{"formula": "InGaZnO4 with an amorphous structure", "case": "O atom (bonded to 3 In and 1 Ga; 2.61 Å from the defect) at an O vacancy holding one H (charge +1; as H on metal; the missing O was bonded to 1 In and 3 Zn; nearest metals Zn at 1.9 Å, Zn at 2.0 Å, In at 2.0 Å, Zn at 2.8 Å and Zn at 3.3 Å)", "xc": "HSE06 on r²SCAN geometries", "remark": "such values missed their lab check; a learned potential made the glass; includes a lasting rearrangement of the glass", "oxygen-17 quadrupolar coupling C_Q [MHz]": -2.78}